Simulation summary

Compound  Space group  Case  Method  Theoretical energy gap [eV]  measured
Ru2SrPbO6  #99  -  GGA-PBE  0.00  -
zinc-blende AlP  F-43m  -  PBE0  3.05  band gap = 2.45 eV (zincblende, 298 K, indirect)
Rb2TeO3  C2/m  +2% biaxial strain in the (010) plane, other dimensions held  HSE06@PBE  4.86  -
tetrachlorostannane  #13  biaxial ε∥ = +0.8%, (001) plane  r²SCAN+D3(BJ)  2.93  -
AgLiS  #129  -  HSE06+D3(BJ)  2.15  -
AlInO3  #160  biaxial ε∥ = -2%, (11-20) plane  HSE06@PBE  3.94  -
hexagonal tripotassium bismuthide  #194  -  r²SCAN  0.42  -
Sn3CuO4  #99  -  LDA (VWN)  0.00  -
TiSnPb2O6  #123  P = 6 GPa  GGA-PBE  1.81  -
MoReS2Se2  P-6m2  +0.8% biaxial strain in the (0001) plane  PBE+D3(BJ)  0.00  -
lutetium orthoaluminate  #194  -  mBJ  5.49  -
aluminium monoxycarbide  #187  -  HSE  3.17  -